Computed values

r2SCAN meta-GGA gives a (11-20) slab of Be₃CdS₃Se in R3m (9.0-Å-thick slab) an ionization energy of 5.6 eV.